hydroxylated α-Al₂O₃(0001) (15.3 bridging OH/nm²), Al atom (in C2H5Al; bonded to C, and to 3 O of the surface) of the adsorbed product of the step O-H* + O-AlEt2* → (O)2AlEt* + C2H6 (earlier: AlEt3 monomer binds at O-H and loses Et as C2H6), at a coverage of 0.73/nm²; HSE06 ΔSCF on r2SCAN+rVV10 geometries (remark: its lab check passed, but had no case like this; its calibration, in a metal, may not carry over; the product may have lower forms); Al 2p3/2 core ionization energy (relative to the vacuum level of the surface with no adsorbate, calibrated using one experimental peak) 77.23 eV